Computed values

formula & space group & system & method & remark & result \\
\hline
orthorhombic Al₂BiO₈Sb & No. 65 & gallium substitutional on aluminum (Ga_{Al}), 1 in 4 & r2SCANh & doubtful & calculated widest gap near the Fermi level 1.748 eV \\
orthorhombic ordered In₀.₂₅Ga₀.₅Al₀.₂₅P & No. 38 & antimony substitutional on phosphorus (Sb_{P}) (site 6 of 6), 1 in 16 & PBEsol & - & calculated widest gap near the Fermi level 1.091 eV; calculated gap between filled and empty levels 1.091 eV \\